Calculated properties

When substitutional aluminum on the germanium site (Al_Ge) in a sheet of GeSe (doped with 11.1% aluminum) is calculated with r2SCAN, the thickness excluding van der Waals radii is 1.513 Å, the average of the 3 shortest interatomic distances from the doping site is 2.302 Å and the per-atom area change ΔA/A0 is 2.955 %. We ran r2SCAN on the (100) surface of AgIn2AsSe2 (I-4m2) (6.4 Å film) and found that its surface energy σ is 0.5 J/m^2. We ran LDA on Y substituting for Mo in scheelite-type SrMoO4 (I41/a) (25% Y) and found that its computed maximum gap around the Fermi energy is 3.047 eV and its computed gap between the highest occupied and lowest unoccupied levels is 0.019 eV. When Ni substituting for V in tetragonal scheelite BiVO4 (I41/a) (1 in 4) is calculated with HSE06 (remark: doubtful: the cells may differ in a second way, such as a distortion that only some of them made, so their differences needn't come from the stated change), the energy of substitution is 9.9 eV. We ran r2SCAN+SOC on Mg3Au2Zn4 (C2/m) (remark: doubtful: it includes the strain energy of another functional's geometry) and found that its E_form is -0.3 eV/atom. We ran PBEsol on a neutral missing oxygen atom (v_O) (site 3 of 4) in La2Be2O5 (No. 15) (36-site supercell, all Δμ = 0 relative to the elemental phases) and found that its defect formation enthalpy ΔHf is 6.6 eV. We ran PBEsol on substitutional arsenic on the germanium site (As_Ge) (4-fold site) in PtCu4Ca2Ge3 (No. 21) (on 1 of 9 sublattice sites) and found that its density of states N(E) averaged over approximately EF ± 0.4 eV is 0.394 states/eV per atom. We ran vdW-DF on neutral zinc on the platinum site (Zn_Pt) (4-fold site) in Zn4PdPt3Ba2 (No. 115) (30-site supercell, all Δμ = 0 relative to the elemental phases) (remark: doubtful: it includes the strain energy of another functional's geometry) and found that its defect formation enthalpy ΔHf is 1.3 eV. When a (100)-oriented surface of SnIn2Rh2 (No. 127) (d_slab = 10.6 Å) is calculated with rev-vdW-DF2, the WF is 4.6 eV. When Cs2CeI3Br3 (P1) is calculated with PBEsol (remark: doubtful), the directionally averaged hole effective mass (harmonic mean) is 1.362 mₑ. When a (001)-oriented surface of W2Ti2C3 (No. 12) (d_slab = 10.3 Å) is calculated with PBEsol, the surface energy σ is 3.0 J/m^2. We ran HSE06 on a (100)-oriented surface of Ti6CN2O3 (No. 12) (d_slab = 6.4 Å) and found that its WF is 2.1 eV. When a (110)-oriented surface of CuBaAs (No. 109) (d_slab = 6.2 Å) is calculated with r2SCAN, the surface energy σ is 0.6 J/m^2. When a neutral missing fluorine atom (v_F) in Zn2Hg2OF6 (No. 227) (simulation box of 44 atoms) is calculated with HSE06, the computed maximum gap around the Fermi energy is 2.183 eV and the computed gap between the highest occupied and lowest unoccupied levels is 0.000 eV. We ran PET-MAD-S 1.6 (machine-learned potential) on a (001)-oriented surface of CuLaGe2 (No. 63) (d_slab = 8.4 Å) and found that its surface energy σ is 0.9 J/m^2. We ran HSE06 on a (110)-oriented surface of InAgAu2Y3Mg2 (No. 38) (d_slab = 7.7 Å) (remark: doubtful: it includes the strain energy of another functional's geometry) and found that its surface energy σ is 1.2 J/m^2.